Simulation summary

Within r²SCAN, a Zn atom (bonded to 4 O; 3.70 Å from the defect) at interstitial H (charge -1; as H on metal; nearest metals Zn at 1.7 Å, Zn at 1.8 Å, In at 3.1 Å, In at 3.4 Å and Zn at 3.7 Å) in amorphous InGaZnO4 of low density (5.24 g/cm³) (remark: not checked against measurements; a learned potential made the glass; the structure isn't a minimum in HSE06; usually not the lowest form at this charge; includes a lasting rearrangement of the glass; without the cell's charged background, about 0.2 eV higher per unit of positive charge; with the core hole its sign may differ) is found to have an initial-state chemical shift of the Zn 1s binding energy from its mean in the defect-free film of -0.39 eV and a change in the atom's initial-state Zn 1s binding energy on introducing the defect of 0.18 eV.
A Zn atom (bonded to 4 O; 2.85 Å from the defect) at an O vacancy holding one H (charge -1; as H on metal; the missing O was bonded to 1 In and 2 Zn; nearest metals Zn at 1.9 Å, Zn at 1.9 Å, In at 2.5 Å, Zn at 3.0 Å and Ga at 3.1 Å) in amorphous In-Ga-Zn-O (In:Ga:Zn = 1:1:4) was studied in r²SCAN (remark: not checked against measurements; a learned potential made the glass; metals trap two of the electrons, and in HSE06 such forms are almost never as stable as charge +1; includes a lasting rearrangement of the glass; without the cell's charged background, about 0.2 eV higher per unit of positive charge; with the core hole its sign may differ), where its initial-state chemical shift of the Zn 1s binding energy from its mean in the defect-free film equals -0.05 eV and its change in the atom's initial-state Zn 1s binding energy on introducing the defect equals -0.01 eV.